Simulation summary

CH3F adsorbed on Ir(100) / detailed balance with unit sticking on rev-vdW-DF2 (remark: this method missed its lab check on binding energies) / log10 of the desorption rate constant in s⁻¹ (200 °C): 12.2 / log10 of the desorption rate constant in s⁻¹ (300 °C): 12.4 / log10 of the desorption rate constant in s⁻¹ (400 °C): 12.6
polar orthorhombic (Pca21) Hf0.5Zr0.5O2, clamped to the polar phase's (011) plane at -3% biaxial strain, in its own lowest orientation, one quasi-random Hf16Zr16O64 cell / r2SCAN+rVV10 (remark: not checked against measurements) / shortest edge of the pseudocubic cell: 5.054 Å / middle edge of the pseudocubic cell: 5.054 Å / longest edge of the pseudocubic cell: 5.093 Å
O vacancy in the near-interface region of crystalline monoclinic HfO₂(001) on amorphous SiO₂, 6.0 Å into the amorphous SiO2 from interface 1, total charge 0, reaction: Si-Si + NH3 → Si-NH2 + H-Si / HSE06 + transition-state theory with a kT/h prefactor (remark: one path at one site in one model; not checked against measurements) / log10 of the zero-point-corrected forward rate per second (at 125 °C): -10.2 / log10 of the zero-point-corrected forward rate per second (at 400 °C): -0.5 / log10 of the zero-point-corrected reverse rate per second (at 125 °C): -13.9 / log10 of the zero-point-corrected reverse rate per second (at 400 °C): -2.7
OH adsorbed on a bare IrO₂(110) slab, coverage 0.83 per nm², intact / rev-vdW-DF2 (remark: the thin slab distorts) / shortest bond from adsorbate O to surface Ir: 1.93 Å
amorphous In-Zn-O with In:Zn = 1:1, O atom (bonded to 4 In; 2.47 Å from the defect) at interstitial H (charge +1; as a hydroxyl; nearest metals Zn at 2.2 Å, In at 2.6 Å, In at 2.7 Å, In at 2.7 Å and In at 2.9 Å) / HSE06 on r2SCAN geometries (remark: such values missed their lab check; a learned potential made the glass) / quadrupole coupling C_Q of ¹⁷O: -1.53 MHz
dimerized Si(100)-(2×1) with one terminal Si-H bond per dimer atom, etch step I2(g) → I (held as an anion, near the surface but with no covalent bond to it) + I (on a further Si), with the surface's Si-Si parted, and Si-H formed (the first reaction of I2 near the Si-Si back bond of (*Si)SiI3; once the site has reacted with 2 HI), 1.18 nm² cell / r2SCAN+rVV10 (remark: this method missed its lab check on barriers; another bond may react more easily; the saddle covers only part of the step) / activation barrier (from the adsorbed state): 1.03 eV / transition-state energy (relative to the separated reactants): 0.52 eV / reverse barrier: 0.41 eV / overall barrier (largest rise from any state to a later one): 1.03 eV
InAl3P4 [P-43m], I on P's site, an ordered alloy / HSE06 (remark: a further charge may be stable) / highest stable charge: 2 e / lowest stable charge: 0.00 e
amorphous Ga-Zn-O with Ga:Zn = 1:5, O atom (bonded to 1 Ga and 3 Zn at 1.90 to 2.13 Å), defect-free, quenched sample 7 / HSE06 on r2SCAN geometries (remark: such values missed their lab check; a learned potential made the glass) / quadrupole coupling C_Q of ¹⁷O: -3.94 MHz
clean m-HfO₂(001), Cl atom (bonded to 2 Hf of the surface) of reacted TaCl5 (split into Cl4Ta (on Hf and O) and Cl (on Hf)), coverage 0.95 per nm² / r2SCAN ΔSCF on r2SCAN+rVV10 geometries (remark: not checked against measurements; the surface is metastable, as it has a lower form; other products may be lower) / core-level Cl 2p3/2 binding-energy shift (relative to Cl bonded to Ta in gaseous TaCl5, a mean over 5 such atoms): -1.63 eV / initial-state part of the Cl 2p3/2 shift (relative to Cl bonded to Ta in gaseous TaCl5, a mean over 5 such atoms): -0.59 eV / final-state (screening) part of the Cl 2p3/2 shift (relative to Cl bonded to Ta in gaseous TaCl5, a mean over 5 such atoms): -1.04 eV
the aqueous cleavage of the Si-N bond of Si(NH2)2-NH in the ring Si(NH2)2NH(SiH2NH)3 (a cluster model of silicon nitride) by water, 3 further explicit waters, in pure water, associative path / ωB97M-V/SMD//B3LYP-D4 (remark: this method missed its lab check; ωB97M-V's Si-N barriers are far below those from measured etch rates) / Gibbs energy barrier at 25 °C (largest rise from the reactants or any minimum reached first): 85.1 kJ/mol / log10 of the Eyring rate per bond in s⁻¹ (25 °C, in pure water): -2.1
the aqueous cleavage of the Si-P bond of SiH2(OH)-PH2 (a cluster model of phosphorus-doped silicon) by water (helped by NH3), 3 further explicit waters, etchant at 1 mol/L, associative path / ωB97M-V/SMD//B3LYP-D4 (remark: this method missed its lab check) / electronic energy of the product complex relative to the separated reactants: -104.4 kJ/mol
A-type La₂O₃, N substitutional on O next to a Ge substitutional on La, charge +1, spin 1/2, on the O site with 4 La at a mean 2.39 Å, about C1 symmetry, nucleus: La with 7 O at 2.40 to 2.75 Å, 4.98 Å from the atom with the most spin / r2SCAN on HSE06 geometries (remark: this charge is never the stable one; the isotropic part lacks core polarization) / isotropic ¹³⁹La hyperfine coupling a: 34.1 MHz / axial ¹³⁹La hyperfine coupling b (A∥ = a + 2b): 7.72 MHz
luzonite-type Ga₃AlAs₄, Mo substitutional on Al, an ordered alloy / HSE06 / highest stable charge: 1 e / lowest stable charge: -1 e
4H-SiC [P63mc], S on C's site next to vanadium (V, which isn't a vacancy) on Si's site, 4H polytype, charge 0, spin 3/2, on the quasi-cubic site of C and the quasi-cubic site of Si, about Cs symmetry, nucleus: V with 4 C at 2.02 to 2.49 Å and 1 S at 2.30 Å, part of the defect and with the most spin / PBEsol on HSE06 geometries (remark: transition-metal guests' couplings missed their lab check; the orbital term is left out, and may be large) / isotropic ⁵¹V hyperfine coupling a: -61.1 MHz / axial ⁵¹V hyperfine coupling b (A∥ = a + 2b): -8.12 MHz
amorphous indium gallium zinc oxide with an atomic ratio of In:Ga:Zn = 10:1:1, In atom (neighbours O at 2.11, 2.24, 2.24, 2.33 and 2.38 Å; H at 1.76 Å; nearest metal Zn at 3.13 Å; 1.76 Å from the defect) at interstitial H (charge -1; as H on metal; nearest metals In at 1.8 Å, Zn at 2.7 Å, In at 2.9 Å, In at 3.3 Å and Ga at 3.3 Å) / HSE06 ΔSCF on r2SCAN geometries (remark: not checked against measurements; a learned potential made the glass; the structure isn't a minimum in HSE06; usually not the lowest form at this charge; without the cell's charged background, about 0.2 eV higher per unit of positive charge) / core-level In 3d binding-energy shift (relative to its element's mean in the defect-free film): -0.02 eV
an extra O atom in amorphous NbN, in one cell, at the highest saddle of the easiest endless path, with nearby atoms Nb 2.16, Nb 2.19, Nb 2.23, N 2.42, Nb 2.51, Nb 2.62, Nb 2.70 Å away / r2SCAN (remark: a learned potential made the glass) / Bader charge of O: -1.26 e / rough partial volume of O: 5.6 Å³ / largest displacement of a host atom (one of N): 1.49 Å